First-principles data

crystal  case  method  remark  ΔBE (Ga 2p, same atom, with defect minus without) [eV]
amorphous HfO2 film on amorphous In3GaZn2O8  Ga atom (bonded to 4 O at 1.79 to 1.95 Å; 6.1 Å from the defect's centre; 1.1 Å into the amorphous In3GaZn2O8 from the interface) at an O vacancy with added H (charge +3; 0.3 Å into the amorphous HfO2 from the interface) in a stack  HSE06 ΔSCF  atoms' shifts narrowly missed their lab check; one small model of the interface; includes a wider rearrangement of the stack; atoms move off their sites; the passivant doesn't stay bonded at the defect  0.59